{"formula": "Ca2Pb3Ge3", "sg": "P-4m2", "xc": "PBEsol", "density of states N(E) averaged over approximately EF ± 0.2 eV [states/eV per atom]": 0.358}
{"formula": "Al3GaN4", "sg": "No. 6", "xc": "PBE", "atomic volume [Å3/atom]": 11}
{"formula": "AgAlTe2", "sg": "Amm2", "xc": "PBE+D3(BJ)", "density of states N(E) averaged over approximately EF ± 0.2 eV [states/eV per atom]": 0.240, "average vF [10⁵ m/s]": 9.098}
{"formula": "Li8HfO6", "sg": "No. 148", "xc": "PBE", "calculated min. direct gap [eV]": 5.564}
{"formula": "LiAuSb", "sg": "F-43m", "xc": "r2SCAN+D3(BJ)", "density of states N(E) averaged over approximately EF ± 0.4 eV [states/eV per atom]": 0.405}
{"formula": "RbOH (rubidium hydroxide)", "sg": "No. 11", "case": "(010) in-plane biaxial strain of +1.5%, no out-of-plane cell relaxation", "xc": "PBEsol", "remark": "doubtful", "smallest first-neighbour distance of oxygen [Å]": 0.976, "d_max from O to its first coordination shell [Å]": 0.976}
{"formula": "YF3 (yttrium fluoride)", "sg": "No. 164", "case": "at a pressure of 12 GPa", "xc": "HSE06@PBE", "calculated Eg [eV]": 10.2}
{"formula": "HfZr3Ti2N6", "sg": "No. 38", "xc": "r2SCAN", "d_max from N to its first coordination shell [Å]": 2.371}